- Ni(SO4)2 in C2/m: r2SCAN+U+rVV10 effective electron mass at 23° to the [101] direction 5.0 m₀, effective electron mass at 15° to the [10−1] direction 18 m₀, electron m* (∥ b) 28 m₀
- rhombohedral BaBe2Cl8Sr in R-3, no. 148: r2SCAN+rVV10 electron mass m* in the basal (ab) plane 0.74 m₀, conduction-band effective mass along c 2.1 m₀
- CdCo2F6 in P-31m: r2SCAN+U electron mass m* in the basal (ab) plane 0.49 m₀, conduction-band effective mass along c 0.52 m₀
- tetragonal FeMgO4Ti in P4_122, no. 91: r2SCAN+U electron mass m* in the basal (ab) plane 17 m₀, conduction-band effective mass along c 4.7 m₀